We ran HSE on an O vacancy near the a-Al₂O₃/ZnO(112̄0) interface (0.5 angstroms inside the ZnO from interface 1, at a site with 1 Al and 3 Zn bonds) (remark: one site in one model; a metastable level; this method missed its lab check; includes rebonding) and found that its vertical level above valence band of ZnO (charge +1 to +2) is 0.81 eV, its relaxation energy after the vertical transition (charge +1 to +2) is 1.51 eV and its mass-weighted displacement ΔQ between the charge states (+2/+1) is 7.4 amu^½ Å.